With ωB97M-V/SMD//B3LYP-D4, we obtain for the aqueous cleavage of the Si-H bond of SiH(SiH3)2-H (a cluster model of silicon) by OH⁻ with N(CH3)4⁺ (extra explicit H2O: 3, etchant: 1 mol/L, preassociated, mechanism: associative) (remark: this method missed its lab check; no saddle was found, so a constrained structure stands in for it) an electronic energy of TS2 (Si-H bond cleavage) relative to the separated reactants of 20.2 kJ/mol. Calculations on the aqueous cleavage of the Si-Si bond of SiF-Si at a corner of a ten-atom cage cut from silicon and capped with H, as on a (111) face (a cluster model of silicon) by F⁻ (3 added explicit waters, c(etchant) = 1 mol/L, along the associative path) with ωB97M-V/SMD//B3LYP-D4 (remark: this method missed its lab check; no saddle was found, so a constrained structure stands in for it) yield a relative electronic energy of TS2 (Si–Si scission, separated reactants = 0) of 1.9 kJ/mol and an E<sub>el</sub>(TS3, Si–O forming) − E<sub>el</sub>(separated reactants) of 10.9 kJ/mol. With ωB97M-V/SMD//B3LYP-D4, we obtain for the reaction in which H<sub>2</sub>O<sub>2</sub> in water oxidizes the germanium–silicon bond of the SiGe model cluster Ge(SiH<sub>3</sub>)(OH)<sub>2</sub>-SiH<sub>3</sub> (6 additional explicit water molecules, 1 M etchant, stepwise oxidation) (remark: this method missed its lab check; no saddle was found, so a constrained structure stands in for it) an electronic energy of TS2 (Ge-Si bond cleavage) relative to the separated reactants of 0.6 kJ/mol. With ωB97M-V/SMD//B3LYP-D4, we obtain for HF<sub>2</sub>⁻ attack on a SiH<sub>2</sub>(OH)-Ge(SiH<sub>3</sub>)<sub>3</sub> cluster representing SiGe with Si–Ge bond rupture in aqueous medium (3 added explicit waters, c(etchant) = 1 mol/L, along the associative path) (remark: this method missed its lab check; the vibrations don't confirm a saddle) an electronic energy of TS2 (Si-Ge bond cleavage) relative to the separated reactants of -47.2 kJ/mol. With ωB97M-V/SMD//B3LYP-D4, we obtain for the aqueous oxidation of the Si-H bond of Si(OSiH3)(SiH3)2-H (a cluster model of silicon's native oxide) by HO2⁻ (3 additional explicit water molecules, 1 M etchant, stepwise oxidation) (remark: this method missed its lab check; probably too high, as this functional overestimates saddles with a long O-O bond) an electronic energy of the second transition state relative to the separated reactants (H-O forms, Si-H breaks and O-O breaks) of -9.1 kJ/mol. With ωB97M-V/SMD//B3LYP-D4, we obtain for the aqueous cleavage of the Ge-H bond of GeH3-H by OH⁻ (3 further explicit waters, etchant at 1 mol/L, associative path) (remark: this method missed its lab check; no saddle was found, so a constrained structure stands in for it) an electronic energy of TS2 (Ge-H bond cleavage) relative to the separated reactants of 74.1 kJ/mol. Calculations on Si–C bond cleavage in the SiC or SiCO cluster model Si(OH)<sub>3</sub>-C(SiH<sub>3</sub>)<sub>3</sub> by HF in aqueous solution (3 added explicit waters, c(etchant) = 1 mol/L, along the associative path) with ωB97M-V/SMD//B3LYP-D4 (remark: this method missed its lab check; no saddle was found, so a constrained structure stands in for it) yield an electronic energy of TS2 (Si-C bond cleavage) relative to the separated reactants of 57.3 kJ/mol. With ωB97M-V/SMD//B3LYP-D4, we obtain for the aqueous-phase reaction of F⁻ with Si(GeH<sub>3</sub>)<sub>2</sub>(OH)-H (SiGe cluster model) that breaks the Si-H bond (3 added explicit waters, c(etchant) = 1 mol/L, along the associative path) (remark: this method missed its lab check; no saddle was found, so a constrained structure stands in for it) an electronic energy of TS2 (Si-H bond cleavage) relative to the separated reactants of 28.3 kJ/mol. With ωB97M-V/SMD//B3LYP-D4, we obtain for the aqueous oxidation of the Ge-Ge bond of Ge(GeH3)(OH)2-GeH3 (a cluster model of germanium) by peracetic acid with HF (3 further explicit waters, etchant at 1 mol/L, its parts already together, multistep oxidation) (remark: this method missed its lab check; probably too high, as this functional overestimates saddles with a long O-O bond) an electronic energy of the second transition state relative to the separated reactants (2 Ge-O bonds form, Ge-Ge breaks and O-O breaks) of 36.7 kJ/mol. Calculations on Ge-H bond oxidation by H<sub>2</sub>O<sub>2</sub> in water (SiGe cluster model Ge(SiH<sub>3</sub>)<sub>2</sub>F-H) (3 additional explicit water molecules, 1 M etchant, stepwise oxidation) with ωB97M-V/SMD//B3LYP-D4 (remark: this method missed its lab check; probably too high, as this functional overestimates saddles with a long O-O bond) yield an electronic energy of the second transition state relative to the separated reactants (Ge-O forms, H-O forms, Ge-H breaks and O-O breaks) of 94.5 kJ/mol. Calculations on the aqueous oxidation of the Si-H bond of Si-H on the dimer of a nine-atom cage cut from Si(100) and capped with H (a cluster model of silicon) by HO2⁻ (3 additional explicit water molecules, 1 M etchant, stepwise oxidation) with ωB97M-V/SMD//B3LYP-D4 (remark: this method missed its lab check; probably too high, as this functional overestimates saddles with a long O-O bond) yield an electronic energy of the second transition state relative to the separated reactants (H-O forms, Si-H breaks, O-O breaks and H transfer) of 36.1 kJ/mol. With ωB97M-V/SMD//B3LYP-D4, we obtain for the aqueous HO<sub>2</sub>⁻ etch step that breaks the Si-Ge bond of the SiGe model cluster SiH<sub>2</sub>(GeH<sub>3</sub>)-GeH<sub>3</sub> but not the etchant's O-O bond (3 added explicit waters, c(etchant) = 1 mol/L, along the associative path) (remark: this method missed its lab check; no saddle was found, so a constrained structure stands in for it) an electronic energy of TS2 (Si-Ge bond cleavage) relative to the separated reactants of -12.9 kJ/mol. With ωB97M-V/SMD//B3LYP-D4, we obtain for the aqueous cleavage of the Si-O bond of SiF3-OSi(OH)3 (a cluster model of SiO2) by water (helped by F⁻) (3 further explicit waters, etchant at 1 mol/L, associative path) (remark: this method missed its lab check; the vibrations don't confirm a saddle) an electronic energy of TS2 (Si-O bond cleavage and H transfer) relative to the separated reactants of -61.6 kJ/mol. Calculations on the aqueous cleavage of the Si-C bond of Si(CH2SiH3)(OH)2-CH2SiH3 (a cluster model of SiC or SiCO) by water (helped by H2PO4⁻) (1 M etchant, +3 explicit H2O, dissociative route) with ωB97M-V/SMD//B3LYP-D4 (remark: this method missed its lab check; no saddle was found, so a constrained structure stands in for it) yield an electronic energy of the second transition state relative to the separated reactants (Si-O forms and 3 H transfers) of 68.8 kJ/mol. With ωB97M-V/SMD//B3LYP-D4, we obtain for the aqueous cleavage of the Hf-N bond of Hf(NH2)3-NHHf(NH2)3 (a cluster model of a nitrogen-rich nitride of Hf) by HCl (3 further explicit waters, etchant at 1 mol/L, its parts already together, a path on which the metal first binds the new group) (remark: this method missed its lab check; no saddle was found, so a constrained structure stands in for it; includes the metal's uptake of water; the metal may hold too few waters; forms with a further bridge, which can be much lower, were left out) an electronic energy of TS2 (Hf-N bond cleavage) relative to the separated reactants of -504.0 kJ/mol.